formula	space group	method	result
Ag2CeCs2Se4	C2/m	r2SCAN+rVV10 shifted to the HSE06 gap	n at 589 nm along the indicatrix axis 43° from the crystallographic c axis 2.48; nb(589 nm) 2.68; refractive index at 589 nm in a direction 25° from the a axis 2.92
Np2PbRb3O9	P-3m1	r2SCAN shifted to the HSE06 gap	n⊥c (λ = 589 nm) 3.68; index of refraction along c at a wavelength of 589 nm 3.74
Al2Bi2Ag2S3Cl8	P-62c	r2SCAN+rVV10 shifted to the HSE06 gap	n⊥c (λ = 589 nm) 2.25; index of refraction along c at a wavelength of 589 nm 2.12
GaCsO2	Pbca	r2SCAN shifted to the HSE06 gap	index of refraction for a-polarized light (589 nm) 1.81; nb(589 nm) 1.80; index of refraction along c at a wavelength of 589 nm 1.81
Ba2VB2O6	C2/m	r2SCAN+U shifted to the HSE06 gap	refractive index at 589 nm nearly normal to the ab plane 1.81; nb(589 nm) 1.89; refractive index at 589 nm in a direction 7° from the a axis 1.92
NbNaS6	Cc	r2SCAN shifted to the HSE06 gap	refractive index at 589 nm in a direction 7° from the a axis 2.74; nb(589 nm) 2.78; refractive index at 589 nm nearly normal to the ab plane 2.92
InBaF5	C2/c	r2SCAN shifted to the HSE06 gap	n at 589 nm along the indicatrix axis 3° from the crystallographic c axis 1.43; nb(589 nm) 1.43; n(589 nm) nearly ⊥ bc 1.44
CsAcMnTe3	P21/m	r2SCAN+rVV10 shifted to the HSE06 gap	n at 589 nm along the indicatrix axis 37° from the crystallographic c axis 2.40; nb(589 nm) 2.60; refractive index at 589 nm in a direction 53° from the a axis 2.63